DFT results

formula	theory	remark	adsorption energy from the free atom (negative if bound) [eV]
isolated Cu adatom on Ru(0001) whose top layer contains Ta at a fraction of 1/4	GGA-PBEsol	the same calculation in r2SCAN+rVV10 missed its lab check on metal adatoms; the added element's arrangement is assumed	-3.862
isolated Ru adatom on Cu(100) whose top layer contains Pt at a fraction of 1/4	r2SCAN+rVV10	this method missed its lab check on metal adatoms; the adatom is metastable, as it's lower once it enters or rearranges the surface; the added element's arrangement is assumed	-4.032